First-principles data

PBEsol ΔSCF on r2SCAN+rVV10 geometries predicts that a surface In atom (bonded to 5 O, and to N of the adsorbate; 1.1 Å below the adsorbate-free surface's top heavy atom) beside the adsorbed product of the step O-Sn(NMe2)3* + H2O → O-Sn(NMe2)2(OH)* + HNMe2 (earlier: Sn(NMe2)4 binds at O-H and loses NMe2 as HNMe2) on hydroxyl-terminated bixbyite In$_{2}$O$_{3}$(111) with 3.4 bridging OH groups per square nanometer (0.56 nm⁻² coverage) (remark: its lab check passed, but had no case like this; the product may have lower forms) has a core-level In 3d5/2 binding-energy shift (relative to the substrate's own line) of 0.08 eV.